Computed values

compound  space group  system  method  enthalpy of formation [eV atom⁻¹]  experimental value
Y₁₅RuAu₁₆  Fm3̄m, No. 225  -  r2SCAN meta-GGA  -0.8  -
PrTh  R3̄m, No. 166  -  r2SCAN+D4  0.0  -
Tl₂Se  P3̄m1, No. 164  treated as non-magnetic  r2SCAN meta-GGA  -0.4  Tl2Se (phase not stated): formation enthalpy = -94.1 kJ/mol, or -0.325 eV/atom (298.15 K)
Cu₃GaS₄  Pmn2₁, No. 31  -  r2SCAN meta-GGA  -0.5  -